Simulation summary

r2SCAN gives an O atom (bonded to 1 In and 2 Ga; 2.76 Å from the defect) at interstitial H (charge -1; as H on metal; nearest metals Zn at 1.7 Å, In at 1.8 Å, Ga at 2.9 Å, Zn at 3.0 Å and In at 3.2 Å) in amorphous InGaZnO4 (remark: not checked against measurements; a learned potential made the glass; usually not the lowest form at this charge; includes a lasting rearrangement of the glass; without the cell's charged background, about 0.2 eV higher per unit of positive charge; with the core hole its sign may differ) an O 1s XPS binding energy shift (initial-state approximation) referenced to the mean of all O sites in the defect-free film of -0.40 eV and a change in the atom's initial-state O 1s binding energy on introducing the defect of -0.34 eV.